Simulation summary

When monoclinic HgAgCl4 [P21/c] is calculated with r²SCAN+rVV10, the electron effective mass is 2.00 electron masses. When trigonal Pu2PoO6 [P-3m1] is calculated with r²SCAN, the electron effective mass is 14.00 electron masses. We ran r²SCAN on orthorhombic AlCaKF6 [Imma] and found that its electron effective mass is 0.59 electron masses. We ran r²SCAN on orthorhombic Cu3P4S3Br3 [Pnma] and found that its electron effective mass is 3.20 electron masses.